Relaxed structures from a DFT study of HBr adsorbed on Pt(111), with a quarter layer of O in fcc hollows (2×2)

They can include metastable forms and reference structures, such as a clean host or a free molecule. Learned potentials proposed many of the starting structures, and made any amorphous part.

A slab (BrHO4Pt64), relaxed in r2SCAN+rVV10 with the first 32 atoms held:
70
Lattice="11.1024 0 0 -5.5512 9.615 0 0 0 25" pbc="T T F"
Pt 0 1.603 5
Pt 2.776 1.603 5
Pt 5.551 1.603 5
Pt 8.327 1.603 5
Pt -1.388 4.006 5
Pt 1.388 4.006 5
Pt 4.163 4.006 5
Pt 6.939 4.006 5
Pt -2.776 6.41 5
Pt 0 6.41 5
Pt 2.776 6.41 5
Pt 5.551 6.41 5
Pt -4.163 8.814 5
Pt -1.388 8.814 5
Pt 1.388 8.814 5
Pt 4.163 8.814 5
Pt 1.388 0.801 7.266
Pt 4.163 0.801 7.266
Pt 6.939 0.801 7.266
Pt 9.715 0.801 7.266
Pt 0 3.205 7.266
Pt 2.776 3.205 7.266
Pt 5.551 3.205 7.266
Pt 8.327 3.205 7.266
Pt -1.388 5.609 7.266
Pt 1.388 5.609 7.266
Pt 4.163 5.609 7.266
Pt 6.939 5.609 7.266
Pt -2.776 8.012 7.266
Pt 0 8.012 7.266
Pt 2.776 8.012 7.266
Pt 5.551 8.012 7.266
Pt -1.351 2.375 9.497
Pt 4.202 2.376 9.496
Pt -2.745 4.789 9.508
Pt 0.044 4.785 9.491
Pt 2.804 4.788 9.501
Pt 5.593 4.786 9.499
Pt -4.125 7.189 9.498
Pt 1.427 7.198 9.503
Pt -5.522 9.604 9.503
Pt -2.735 9.601 9.493
Pt 0.039 9.594 9.522
Pt 2.807 9.59 9.514
Pt 1.428 2.385 9.627
Pt 6.981 2.384 9.621
Pt -1.355 7.188 9.614
Pt 4.212 7.187 9.614
Pt -1.328 3.974 11.733
Pt 4.219 3.974 11.734
Pt -4.107 8.788 11.734
Pt -0.01 6.4 11.814
Pt 2.889 6.401 11.828
Pt 1.446 8.781 11.809
Pt 0.105 1.61 11.874
Pt 2.779 1.605 11.854
Pt 5.65 1.617 11.866
Pt 8.335 1.614 11.852
Pt 1.438 3.921 11.874
Pt 6.99 3.922 11.871
Pt -2.682 6.41 11.866
Pt 5.562 6.407 11.85
Pt -1.356 8.728 11.851
Pt 4.231 8.728 11.852
O 4.218 0.768 12.999
O 9.771 0.768 12.999
O 1.441 5.61 13.014
O 6.993 5.58 13.011
H 1.441 7.123 14.37
Br 1.435 8.561 14.493

A slab (BrHO4Pt64), relaxed in r2SCAN+rVV10 with the first 32 atoms held:
70
Lattice="11.1024 0 0 -5.5512 9.615 0 0 0 25" pbc="T T F"
Pt 0 1.603 5
Pt 2.776 1.603 5
Pt 5.551 1.603 5
Pt 8.327 1.603 5
Pt -1.388 4.006 5
Pt 1.388 4.006 5
Pt 4.163 4.006 5
Pt 6.939 4.006 5
Pt -2.776 6.41 5
Pt 0 6.41 5
Pt 2.776 6.41 5
Pt 5.551 6.41 5
Pt -4.163 8.814 5
Pt -1.388 8.814 5
Pt 1.388 8.814 5
Pt 4.163 8.814 5
Pt 1.388 0.801 7.266
Pt 4.163 0.801 7.266
Pt 6.939 0.801 7.266
Pt 9.715 0.801 7.266
Pt 0 3.205 7.266
Pt 2.776 3.205 7.266
Pt 5.551 3.205 7.266
Pt 8.327 3.205 7.266
Pt -1.388 5.609 7.266
Pt 1.388 5.609 7.266
Pt 4.163 5.609 7.266
Pt 6.939 5.609 7.266
Pt -2.776 8.012 7.266
Pt 0 8.012 7.266
Pt 2.776 8.012 7.266
Pt 5.551 8.012 7.266
Pt -1.343 2.373 9.493
Pt 4.2 2.377 9.491
Pt -2.741 4.787 9.507
Pt 0.048 4.784 9.493
Pt 2.806 4.791 9.506
Pt 5.593 4.786 9.499
Pt -4.124 7.185 9.5
Pt 1.43 7.195 9.514
Pt -5.522 9.596 9.506
Pt -2.735 9.596 9.492
Pt 0.04 9.591 9.511
Pt 2.811 9.586 9.514
Pt 1.434 2.377 9.628
Pt 6.985 2.386 9.614
Pt -1.35 7.18 9.614
Pt 4.21 7.184 9.621
Pt -1.323 3.968 11.733
Pt 4.222 3.969 11.735
Pt -4.103 8.781 11.735
Pt 5.653 1.616 11.829
Pt 8.342 1.613 11.836
Pt -0.002 6.39 11.836
Pt -1.349 8.718 11.829
Pt 1.45 8.777 11.807
Pt 0.109 1.601 11.871
Pt 2.785 1.597 11.859
Pt 1.443 3.912 11.871
Pt 6.993 3.922 11.868
Pt -2.676 6.404 11.868
Pt 2.889 6.399 11.867
Pt 5.562 6.403 11.855
Pt 4.23 8.72 11.867
O 4.249 0.751 13.016
O 9.769 0.77 12.999
O 1.442 5.576 12.999
O 6.997 5.574 13.011
H 0.012 9.607 14.372
Br 1.258 8.888 14.492

A slab (BrHO4Pt64), relaxed in r2SCAN+rVV10 with the first 32 atoms held:
70
Lattice="11.1024 0 0 -5.5512 9.615 0 0 0 25" pbc="T T F"
Pt 0 1.603 5
Pt 2.776 1.603 5
Pt 5.551 1.603 5
Pt 8.327 1.603 5
Pt -1.388 4.006 5
Pt 1.388 4.006 5
Pt 4.163 4.006 5
Pt 6.939 4.006 5
Pt -2.776 6.41 5
Pt 0 6.41 5
Pt 2.776 6.41 5
Pt 5.551 6.41 5
Pt -4.163 8.814 5
Pt -1.388 8.814 5
Pt 1.388 8.814 5
Pt 4.163 8.814 5
Pt 1.388 0.801 7.266
Pt 4.163 0.801 7.266
Pt 6.939 0.801 7.266
Pt 9.715 0.801 7.266
Pt 0 3.205 7.266
Pt 2.776 3.205 7.266
Pt 5.551 3.205 7.266
Pt 8.327 3.205 7.266
Pt -1.388 5.609 7.266
Pt 1.388 5.609 7.266
Pt 4.163 5.609 7.266
Pt 6.939 5.609 7.266
Pt -2.776 8.012 7.266
Pt 0 8.012 7.266
Pt 2.776 8.012 7.266
Pt 5.551 8.012 7.266
Pt -1.348 2.387 9.514
Pt 4.206 2.377 9.499
Pt -2.736 4.782 9.523
Pt 0.034 4.779 9.503
Pt 2.809 4.791 9.501
Pt 5.598 4.786 9.496
Pt -4.128 7.181 9.493
Pt 1.432 7.183 9.492
Pt -5.524 9.594 9.504
Pt -2.735 9.591 9.498
Pt 0.034 9.596 9.508
Pt 2.822 9.595 9.497
Pt 1.436 2.372 9.614
Pt 6.98 2.375 9.621
Pt -1.348 7.193 9.614
Pt 4.203 7.184 9.627
Pt 4.223 3.971 11.734
Pt -4.108 8.775 11.734
Pt 1.45 8.775 11.734
Pt 1.457 3.91 11.83
Pt -1.326 3.968 11.809
Pt 0.008 6.42 11.815
Pt 0.113 1.585 11.853
Pt 2.788 1.592 11.85
Pt 5.654 1.598 11.872
Pt 8.325 1.587 11.852
Pt 6.98 3.911 11.866
Pt -2.68 6.422 11.852
Pt 2.879 6.406 11.875
Pt 5.555 6.404 11.854
Pt -1.336 8.729 11.867
Pt 4.214 8.716 11.874
O 4.22 0.766 13.011
O 9.775 0.767 12.999
O 1.417 5.56 13.014
O 6.999 5.575 12.999
H 0.099 4.797 14.385
Br -1.151 4.083 14.493

A slab (BrHO4Pt64), relaxed in r2SCAN+rVV10 with the first 32 atoms held:
70
Lattice="11.1024 0 0 -5.5512 9.615 0 0 0 25" pbc="T T F"
Pt 0 1.603 5
Pt 2.776 1.603 5
Pt 5.551 1.603 5
Pt 8.327 1.603 5
Pt -1.388 4.006 5
Pt 1.388 4.006 5
Pt 4.163 4.006 5
Pt 6.939 4.006 5
Pt -2.776 6.41 5
Pt 0 6.41 5
Pt 2.776 6.41 5
Pt 5.551 6.41 5
Pt -4.163 8.814 5
Pt -1.388 8.814 5
Pt 1.388 8.814 5
Pt 4.163 8.814 5
Pt 1.388 0.801 7.266
Pt 4.163 0.801 7.266
Pt 6.939 0.801 7.266
Pt 9.715 0.801 7.266
Pt 0 3.205 7.266
Pt 2.776 3.205 7.266
Pt 5.551 3.205 7.266
Pt 8.327 3.205 7.266
Pt -1.388 5.609 7.266
Pt 1.388 5.609 7.266
Pt 4.163 5.609 7.266
Pt 6.939 5.609 7.266
Pt -2.776 8.012 7.266
Pt 0 8.012 7.266
Pt 2.776 8.012 7.266
Pt 5.551 8.012 7.266
Pt -1.365 2.373 9.491
Pt 1.383 2.406 9.543
Pt 4.221 2.376 9.478
Pt -2.74 4.787 9.515
Pt 0.038 4.803 9.491
Pt 2.815 4.783 9.5
Pt 5.606 4.78 9.502
Pt -4.113 7.178 9.503
Pt 1.446 7.191 9.516
Pt -5.51 9.593 9.5
Pt -2.723 9.579 9.478
Pt 0.06 9.58 9.532
Pt 2.822 9.575 9.516
Pt 4.226 7.175 9.615
Pt 6.975 2.362 9.661
Pt -1.334 7.2 9.661
Pt 2.831 1.57 11.687
Pt 4.247 3.931 11.743
Pt -1.304 3.958 11.735
Pt -4.056 8.779 11.744
Pt 0.157 1.594 11.848
Pt 8.388 1.596 11.837
Pt 1.474 3.874 11.848
Pt 0.036 6.36 11.836
Pt 1.524 8.735 11.826
Pt 5.647 1.553 11.886
Pt 7.006 3.895 11.878
Pt -2.646 6.407 11.879
Pt 2.933 6.356 11.855
Pt 5.602 6.38 11.863
Pt 4.289 8.704 11.854
Pt -1.297 8.756 11.885
O 9.833 0.757 12.984
O 1.485 5.527 12.983
O 7.038 5.551 13.02
O 4.664 0.512 13.418
H 5.38 0.099 13.961
Br 1.708 8.629 14.286

A slab (BrHO4Pt64), relaxed in rev-vdW-DF2 with the first 32 atoms held:
70
Lattice="11.1835 0 0 -5.5917 9.6852 0 0 0 25.1825" pbc="T T F"
Pt 0 1.615 5.036
Pt 2.796 1.615 5.036
Pt 5.591 1.615 5.036
Pt 8.388 1.615 5.036
Pt -1.398 4.035 5.036
Pt 1.398 4.035 5.036
Pt 4.193 4.035 5.036
Pt 6.99 4.035 5.036
Pt -2.796 6.457 5.036
Pt 0 6.457 5.036
Pt 2.796 6.457 5.036
Pt 5.592 6.457 5.036
Pt -4.193 8.878 5.036
Pt -1.398 8.878 5.036
Pt 1.398 8.878 5.036
Pt 4.193 8.878 5.036
Pt 1.398 0.807 7.319
Pt 4.193 0.807 7.319
Pt 6.99 0.807 7.319
Pt 9.786 0.807 7.319
Pt 0 3.228 7.319
Pt 2.796 3.228 7.319
Pt 5.592 3.228 7.319
Pt 8.388 3.228 7.319
Pt -1.398 5.65 7.319
Pt 1.398 5.65 7.319
Pt 4.193 5.65 7.319
Pt 6.99 5.65 7.319
Pt -2.796 8.07 7.319
Pt 0 8.07 7.319
Pt 2.796 8.07 7.319
Pt 5.592 8.07 7.319
Pt -1.362 2.396 9.561
Pt 4.221 2.399 9.558
Pt -2.77 4.827 9.574
Pt 0.04 4.824 9.561
Pt 2.817 4.831 9.573
Pt 5.625 4.827 9.566
Pt -4.164 7.242 9.567
Pt 1.432 7.252 9.582
Pt -5.571 9.672 9.573
Pt -2.763 9.671 9.558
Pt 0.032 9.666 9.577
Pt 2.822 9.661 9.581
Pt 1.434 2.4 9.696
Pt 7.027 2.409 9.68
Pt -1.369 7.238 9.681
Pt 4.231 7.242 9.688
Pt -1.346 4.005 11.812
Pt 4.24 4.006 11.815
Pt -4.146 8.852 11.815
Pt 2.795 1.614 11.94
Pt 5.68 1.633 11.905
Pt 8.392 1.63 11.916
Pt 7.032 3.958 11.947
Pt -0.012 6.444 11.916
Pt -2.709 6.458 11.947
Pt 2.896 6.452 11.946
Pt 5.591 6.456 11.935
Pt -1.37 8.791 11.905
Pt 1.447 8.849 11.89
Pt 4.247 8.792 11.946
Pt 0.096 1.619 11.951
Pt 1.441 3.949 11.951
O 4.273 0.761 13.112
O 9.829 0.781 13.094
O 1.442 5.624 13.094
O 7.037 5.622 13.105
H 5.571 0.011 14.477
Br 1.238 8.97 14.61

A slab (BrHO4Pt64), relaxed in vdW-DF2 with the first 32 atoms held:
70
Lattice="11.6431 0 0 -5.8215 10.0832 0 0 0 26.2175" pbc="T T F"
Pt 0 1.681 5.243
Pt 2.911 1.681 5.243
Pt 5.821 1.681 5.243
Pt 8.732 1.681 5.243
Pt -1.456 4.201 5.243
Pt 1.456 4.201 5.243
Pt 4.366 4.201 5.243
Pt 7.277 4.201 5.243
Pt -2.911 6.722 5.243
Pt 0 6.722 5.243
Pt 2.911 6.722 5.243
Pt 5.821 6.722 5.243
Pt -4.366 9.243 5.243
Pt -1.456 9.243 5.243
Pt 1.456 9.243 5.243
Pt 4.366 9.243 5.243
Pt 1.456 0.84 7.62
Pt 4.366 0.84 7.62
Pt 7.277 0.84 7.62
Pt 10.188 0.84 7.62
Pt 0 3.361 7.62
Pt 2.911 3.361 7.62
Pt 5.821 3.361 7.62
Pt 8.732 3.361 7.62
Pt -1.456 5.882 7.62
Pt 1.456 5.882 7.62
Pt 4.366 5.882 7.62
Pt 7.277 5.882 7.62
Pt -2.911 8.402 7.62
Pt 0 8.402 7.62
Pt 2.911 8.402 7.62
Pt 5.821 8.402 7.62
Pt -1.408 2.485 9.955
Pt 4.403 2.489 9.954
Pt -2.877 5.022 9.971
Pt 0.054 5.018 9.955
Pt 2.94 5.025 9.972
Pt 5.868 5.02 9.959
Pt -4.325 7.532 9.959
Pt 1.5 7.537 9.966
Pt -5.793 10.065 9.972
Pt -2.865 10.066 9.954
Pt 0.039 10.06 9.97
Pt 2.955 10.057 9.965
Pt 1.507 2.491 10.084
Pt 7.327 2.5 10.069
Pt -1.413 7.529 10.069
Pt 4.419 7.532 10.078
Pt -1.377 4.155 12.289
Pt 4.435 4.157 12.293
Pt -4.293 9.204 12.293
Pt 1.538 9.195 12.33
Pt 5.969 1.702 12.434
Pt 8.72 1.698 12.443
Pt -0.021 6.723 12.443
Pt -1.401 9.104 12.434
Pt 0.156 1.692 12.483
Pt 2.896 1.688 12.484
Pt 1.523 4.06 12.483
Pt 7.342 4.069 12.475
Pt -2.764 6.731 12.475
Pt 3.07 6.728 12.478
Pt 5.809 6.728 12.463
Pt 4.44 9.101 12.478
O 4.462 0.785 13.535
O 10.252 0.801 13.524
O 1.521 5.845 13.524
O 7.349 5.839 13.538
H 0.042 10.058 15.325
Br 1.282 9.343 15.522

A slab (BrHO4Pt64), relaxed in RPBE with the first 32 atoms held:
70
Lattice="11.2922 0 0 -5.6461 9.7794 0 0 0 25.4275" pbc="T T F"
Pt 0 1.63 5.085
Pt 2.824 1.63 5.085
Pt 5.646 1.63 5.085
Pt 8.469 1.63 5.085
Pt -1.412 4.074 5.085
Pt 1.412 4.074 5.085
Pt 4.234 4.074 5.085
Pt 7.058 4.074 5.085
Pt -2.824 6.52 5.085
Pt 0 6.52 5.085
Pt 2.823 6.52 5.085
Pt 5.646 6.52 5.085
Pt -4.234 8.965 5.085
Pt -1.412 8.965 5.085
Pt 1.412 8.965 5.085
Pt 4.234 8.965 5.085
Pt 1.412 0.815 7.39
Pt 4.234 0.815 7.39
Pt 7.058 0.815 7.39
Pt 9.881 0.815 7.39
Pt 0 3.26 7.39
Pt 2.823 3.26 7.39
Pt 5.646 3.26 7.39
Pt 8.469 3.26 7.39
Pt -1.412 5.705 7.39
Pt 1.412 5.705 7.39
Pt 4.234 5.705 7.39
Pt 7.058 5.705 7.39
Pt -2.824 8.149 7.39
Pt 0 8.149 7.39
Pt 2.823 8.149 7.39
Pt 5.646 8.149 7.39
Pt -1.378 2.421 9.657
Pt 4.268 2.421 9.656
Pt -2.799 4.875 9.667
Pt 0.037 4.873 9.657
Pt 2.847 4.875 9.667
Pt 5.683 4.873 9.657
Pt -4.201 7.31 9.657
Pt 1.445 7.311 9.657
Pt -5.622 9.765 9.667
Pt -2.786 9.762 9.656
Pt 0.025 9.765 9.666
Pt 2.861 9.762 9.657
Pt 1.447 2.424 9.787
Pt 7.094 2.424 9.787
Pt -1.376 7.314 9.787
Pt 4.271 7.314 9.786
Pt -1.361 4.045 11.923
Pt 4.285 4.045 11.922
Pt -4.183 8.935 11.922
Pt 1.462 8.935 11.922
Pt 0.097 1.636 12.07
Pt 2.817 1.633 12.052
Pt 5.745 1.636 12.066
Pt 8.466 1.632 12.055
Pt 1.455 3.987 12.071
Pt 7.102 3.987 12.071
Pt -2.725 6.525 12.071
Pt -0.004 6.521 12.055
Pt 2.922 6.525 12.071
Pt 5.642 6.522 12.056
Pt -1.367 8.875 12.066
Pt 4.279 8.876 12.071
O 4.284 0.786 13.226
O 9.93 0.786 13.217
O 1.461 5.676 13.217
O 7.107 5.676 13.217
H 4.321 0.753 15.58
Br 4.372 0.713 17.014

A slab (BrHO4Pt64), relaxed in rev-vdW-DF2 with the first 32 atoms held:
70
Lattice="11.1835 0 0 -5.5917 9.6852 0 0 0 25.1825" pbc="T T F"
Pt 0 1.615 5.036
Pt 2.796 1.615 5.036
Pt 5.591 1.615 5.036
Pt 8.388 1.615 5.036
Pt -1.398 4.035 5.036
Pt 1.398 4.035 5.036
Pt 4.193 4.035 5.036
Pt 6.99 4.035 5.036
Pt -2.796 6.457 5.036
Pt 0 6.457 5.036
Pt 2.796 6.457 5.036
Pt 5.592 6.457 5.036
Pt -4.193 8.878 5.036
Pt -1.398 8.878 5.036
Pt 1.398 8.878 5.036
Pt 4.193 8.878 5.036
Pt 1.398 0.807 7.319
Pt 4.193 0.807 7.319
Pt 6.99 0.807 7.319
Pt 9.786 0.807 7.319
Pt 0 3.228 7.319
Pt 2.796 3.228 7.319
Pt 5.592 3.228 7.319
Pt 8.388 3.228 7.319
Pt -1.398 5.65 7.319
Pt 1.398 5.65 7.319
Pt 4.193 5.65 7.319
Pt 6.99 5.65 7.319
Pt -2.796 8.07 7.319
Pt 0 8.07 7.319
Pt 2.796 8.07 7.319
Pt 5.592 8.07 7.319
Pt 4.241 2.397 9.547
Pt -2.752 9.656 9.547
Pt -1.384 2.396 9.558
Pt 1.384 2.429 9.611
Pt -2.771 4.828 9.581
Pt 0.029 4.843 9.558
Pt 2.825 4.822 9.567
Pt 5.635 4.822 9.57
Pt -4.154 7.236 9.57
Pt 1.445 7.249 9.581
Pt -5.56 9.67 9.567
Pt 0.05 9.656 9.6
Pt 2.833 9.652 9.581
Pt 7.016 2.388 9.724
Pt 4.245 7.234 9.682
Pt -1.356 7.258 9.724
Pt 2.835 1.591 11.771
Pt -1.331 3.997 11.814
Pt 4.262 3.966 11.823
Pt -4.1 8.854 11.823
Pt 0.139 1.614 11.929
Pt 8.433 1.616 11.916
Pt 1.467 3.915 11.929
Pt 0.021 6.416 11.916
Pt 2.938 6.408 11.931
Pt 5.629 6.435 11.943
Pt 1.522 8.806 11.904
Pt 4.306 8.779 11.931
Pt 5.67 1.571 11.964
Pt 7.041 3.933 11.958
Pt -2.681 6.463 11.958
Pt -1.322 8.832 11.963
O 9.888 0.77 13.079
O 1.481 5.579 13.079
O 7.075 5.6 13.112
O 4.702 0.514 13.522
H 5.435 0.09 14.055
Br 1.72 8.692 14.381

A slab (BrHO4Pt64), relaxed in vdW-DF2 with the first 32 atoms held:
70
Lattice="11.6431 0 0 -5.8215 10.0832 0 0 0 26.2175" pbc="T T F"
Pt 0 1.681 5.243
Pt 2.911 1.681 5.243
Pt 5.821 1.681 5.243
Pt 8.732 1.681 5.243
Pt -1.456 4.201 5.243
Pt 1.456 4.201 5.243
Pt 4.366 4.201 5.243
Pt 7.277 4.201 5.243
Pt -2.911 6.722 5.243
Pt 0 6.722 5.243
Pt 2.911 6.722 5.243
Pt 5.821 6.722 5.243
Pt -4.366 9.243 5.243
Pt -1.456 9.243 5.243
Pt 1.456 9.243 5.243
Pt 4.366 9.243 5.243
Pt 1.456 0.84 7.62
Pt 4.366 0.84 7.62
Pt 7.277 0.84 7.62
Pt 10.188 0.84 7.62
Pt 0 3.361 7.62
Pt 2.911 3.361 7.62
Pt 5.821 3.361 7.62
Pt 8.732 3.361 7.62
Pt -1.456 5.882 7.62
Pt 1.456 5.882 7.62
Pt 4.366 5.882 7.62
Pt 7.277 5.882 7.62
Pt -2.911 8.402 7.62
Pt 0 8.402 7.62
Pt 2.911 8.402 7.62
Pt 5.821 8.402 7.62
Pt 4.436 2.494 9.921
Pt 10.206 2.479 9.947
Pt 0.046 5.046 9.947
Pt -2.853 10.036 9.921
Pt 1.446 2.526 9.986
Pt -2.867 5.016 9.979
Pt 2.951 5.023 9.965
Pt 5.891 5.014 9.963
Pt -4.307 7.516 9.964
Pt 1.53 7.545 9.989
Pt 0.076 10.04 9.996
Pt 2.963 10.027 9.989
Pt -5.785 10.058 9.965
Pt 7.31 2.461 10.138
Pt 4.449 7.514 10.075
Pt -1.387 7.564 10.138
Pt 2.985 1.637 12.205
Pt -1.334 4.131 12.288
Pt 4.474 4.11 12.306
Pt -4.234 9.195 12.306
Pt 8.797 1.688 12.428
Pt 0.026 6.662 12.428
Pt 1.666 9.121 12.428
Pt 5.955 1.619 12.475
Pt 0.236 1.666 12.464
Pt 1.586 4.003 12.464
Pt 7.361 4.035 12.481
Pt -2.725 6.732 12.481
Pt 3.148 6.658 12.472
Pt 5.878 6.689 12.491
Pt 4.54 9.069 12.472
Pt -1.335 9.158 12.474
O 10.336 0.783 13.5
O 1.579 5.782 13.5
O 7.424 5.797 13.559
O 4.907 0.528 14.038
H 5.602 0.127 14.615
Br 1.795 9.046 14.992

A slab (BrHO4Pt64), relaxed in RPBE with the first 32 atoms held:
70
Lattice="11.2922 0 0 -5.6461 9.7794 0 0 0 25.4275" pbc="T T F"
Pt 0 1.63 5.085
Pt 2.824 1.63 5.085
Pt 5.646 1.63 5.085
Pt 8.469 1.63 5.085
Pt -1.412 4.074 5.085
Pt 1.412 4.074 5.085
Pt 4.234 4.074 5.085
Pt 7.058 4.074 5.085
Pt -2.824 6.52 5.085
Pt 0 6.52 5.085
Pt 2.823 6.52 5.085
Pt 5.646 6.52 5.085
Pt -4.234 8.965 5.085
Pt -1.412 8.965 5.085
Pt 1.412 8.965 5.085
Pt 4.234 8.965 5.085
Pt 1.412 0.815 7.39
Pt 4.234 0.815 7.39
Pt 7.058 0.815 7.39
Pt 9.881 0.815 7.39
Pt 0 3.26 7.39
Pt 2.823 3.26 7.39
Pt 5.646 3.26 7.39
Pt 8.469 3.26 7.39
Pt -1.412 5.705 7.39
Pt 1.412 5.705 7.39
Pt 4.234 5.705 7.39
Pt 7.058 5.705 7.39
Pt -2.824 8.149 7.39
Pt 0 8.149 7.39
Pt 2.823 8.149 7.39
Pt 5.646 8.149 7.39
Pt 4.29 2.417 9.635
Pt 9.896 2.415 9.647
Pt 0.033 4.891 9.647
Pt -2.771 9.745 9.635
Pt 1.398 2.453 9.702
Pt -2.794 4.873 9.672
Pt 2.858 4.869 9.657
Pt 5.696 4.865 9.66
Pt -4.188 7.303 9.66
Pt 1.466 7.321 9.681
Pt 0.059 9.745 9.698
Pt 2.862 9.739 9.68
Pt -5.611 9.76 9.657
Pt 7.089 2.404 9.83
Pt -1.361 7.327 9.83
Pt 4.294 7.3 9.784
Pt 2.865 1.605 11.872
Pt -1.336 4.031 11.922
Pt 4.313 3.995 11.931
Pt -4.127 8.936 11.932
Pt 0.151 1.626 12.045
Pt 8.528 1.628 12.037
Pt 1.49 3.945 12.045
Pt 0.031 6.469 12.037
Pt 5.734 1.579 12.088
Pt 7.118 3.965 12.08
Pt -2.698 6.522 12.08
Pt 2.978 6.462 12.055
Pt 5.694 6.492 12.064
Pt -1.323 8.914 12.088
Pt 1.554 8.882 12.052
Pt 4.362 8.858 12.055
O 10.002 0.776 13.2
O 1.506 5.618 13.2
O 7.155 5.648 13.239
O 4.753 0.516 13.668
H 5.494 0.088 14.18
Br 1.728 8.781 14.562
